Computed values

TaSn$_{3}$S$_{5}$TeSe$_{2}$ (Pm) / r²SCAN (remark: doubtful: it includes the strain energy of another functional's geometry) / formation energy from the elements -0.54 eV/atom